Within HSE06, substitutional N at the O site in amorphous InGaZnO₄ quenched at 3 K/ps (original O-site coordination: 1 Zn + 3 In at 1.98, 2.15, 2.17 and 2.19 Å, respectively) (remark: a learned potential made the glass; not checked against measurements, and a related check on crystals missed; a single hole may be bound too weakly; one site in one model) is found to have a (0/+1) defect level below the bottom of the conduction band of 0.95 eV, a (-1/0) defect level below the bottom of the conduction band of 0.98 eV, a (0/+1) defect level above the top of the valence band of 1.69 eV and a (-1/0) defect level above the top of the valence band of 1.66 eV.